Formula	System	Method	Remark	Ground-state Bader charge of Ta [e]	Bader charge on Ta in the core-hole state, including the charge of the hole [e]
bare Ta(110)	surface Ta atom (bonded to 10 Ta, and to W and 2 Cl of the adsorbate; level with the adsorbate-free surface's top heavy atom) beside the adsorbed product of the step WCl4* → WCl3* + Cl* (earlier: WCl5 dissociates at its bond to Cl), coverage 0.81 per nm²	r2SCAN on r2SCAN+rVV10 geometries	the product may have lower forms	0.31	-0.41